Calculations on the etch step (*N)2(*NH)Si(NH2) + HF(g) + HF(g) → (*N)(*NH)SiF(NH2) + *NH + HF(g) (HF breaking the Si-N back bond (to *N), with a second HF as the proton's relay) on β-Si3N4(0001) with 6.0 NH2 and 6.0 NH per nm² (1.50 nm² cell) with transition-state theory on r2SCAN+rVV10 (remark: this method missed its lab check on barriers; a higher saddle may lie on the way; the products lie above the transition state; the saddle covers only a later part of the step) yield a log10 of the rate constant of crossing the barrier in s⁻¹ (from the adsorbed state, 25 °C) of -19.9, a log10 of the rate constant of crossing the barrier in s⁻¹ (from the adsorbed state, 250 °C) of -6.0 and a log10 of the rate constant of crossing the barrier in s⁻¹ (from the adsorbed state, 600 °C) of 1.4.